Calculated properties

## bare WC(0001) with W termination, reaction Ru(tmm)(CO)3 → Ru(tmm)(CO)2* + CO* (Ru(tmm)(CO)3 = tricarbonyl(trimethylenemethane)ruthenium), 0.88 nm² cell, gas at 10 Pa
transition-state theory on optB88-vdW//r2SCAN+rVV10 results
remark: r2SCAN+rVV10 missed its lab check on sticking probabilities; a lower path may exist; the adsorbed molecule has a nearly broken bond
log10 of the rate constant of the reaction from the adsorbed state in s⁻¹ (250 °C): 9.8

## bare W(110) surface, reaction [C6H13F3NSi]* + Hf(NMe2)4 → NMe2* + [C6H13F3NSi]Hf(NMe2)3* (Hf(NMe2)4 = tetrakis(dimethylamido)hafnium) at a full inhibitor layer of (dimethylamino)dimethyl(3,3,3-trifluoropropyl)silane (bound by SiMe2(C2H4CF3)(NMe2) → SiC6H13NF3* + CH3*; 1.3 per nm²), 1.48 nm² cell, gas at 10 Pa
transition-state theory on optB88-vdW//r2SCAN+rVV10 results
remark: not checked against measurements; an unconfirmed saddle; the reference layer relaxed to a lower form; with estimated vibrations
log10 of the rate constant of the reaction from the adsorbed state in s⁻¹ (250 °C): -16.1

## bare Ru(0001) surface, reaction RuO4 → RuO3* + O* at a full inhibitor layer of ethanethiol (bound by EtSH → C2H5S* + ½ H2; 6.3 per nm²), 1.57 nm² cell, gas at 10 Pa
transition-state theory on rev-vdW-DF2//r2SCAN+rVV10 results
remark: not checked against measurements; each molecule is taken to wait as the bound ion; from a constrained structure, not a true saddle; the adsorbed precursor is ionized, so this holds only at about one per cell; the inhibitors move aside, over an unknown barrier; the rate leaves out the wait in a deeper state, so may be far too fast; the top may be a constrained point on the way into the layer; with estimated vibrations
log10 of the rate constant of the reaction from the adsorbed state in s⁻¹ (250 °C): 1.4

## bare Rh(111), reaction [C6H5N]H* + Ru(EtCp)2 → [C6H5N]Ru(EtCp)* + EtCpH (Ru(EtCp)2 = bis(ethylcyclopentadienyl)ruthenium) at a full inhibitor layer of aniline (bound by aniline → C6H6N* + ½ H2; 3.0 per nm²), less one molecule per cell,, 0.99 nm² cell, gas at 10 Pa
transition-state theory on rev-vdW-DF2//r2SCAN+rVV10 results
remark: not checked against measurements; an unconfirmed saddle; its electronic state is in doubt; r2SCAN+rVV10's magnetism here may be an artefact; with estimated vibrations
log10 of the rate constant of the reaction from the adsorbed state in s⁻¹ (250 °C): -7.9